Computed values

Ge1 La4 P1 Te2 (No. 10) was studied in PET-OMat-S (machine-learned potential), where its shear modulus (VRH average) equals 31.64 GPa, its Hill-averaged Young's modulus equals 80.07 GPa, its νH equals 0.265, its aggregate compressional wave velocity VP equals 4.068 km/s, its S-wave velocity of the polycrystalline material equals 2.299 km/s and its elastic-constant Debye temperature TD equals 240.5 K.
Within MACE-MPA-0+D3(BJ) (machine-learned potential), Cs1 K1 O3 Sn2 (No. 5) is found to have a shear modulus (VRH average) of 10.88 GPa, a Hill-averaged Young's modulus of 27.58 GPa, a νH of 0.268, an aggregate compressional wave velocity VP of 2.785 km/s, a S-wave velocity of the polycrystalline material of 1.569 km/s and an elastic-constant Debye temperature TD of 178.8 K.
Ba1 Ca5 O2 Si2 (No. 44) was studied in DFT (r2SCAN), where its shear modulus (VRH average) equals 33.33 GPa, its Hill-averaged Young's modulus equals 83.74 GPa, its largest normal-mode wavenumber at the simulation cell's Brillouin-zone center equals 401.3 1/cm, its formation energy referenced to the Imma phases of Ca₃SiO and Ba₃SiO equals 66.67 meV per atom, its νH equals 0.256 and its aggregate compressional wave velocity VP equals 5.712 km/s.
Cd6HfO8 (Fm-3m) was studied in DFT-PBEsol, where its shear modulus (VRH average) equals 43.66 GPa, its Hill-averaged Young's modulus equals 117.4 GPa, its elastic stiffness c11 equals 181.2 GPa, its elastic stiffness c12 equals 97.75 GPa, its elastic stiffness c44 equals 45.00 GPa and its largest normal-mode wavenumber at the simulation cell's Brillouin-zone center equals 581.7 1/cm.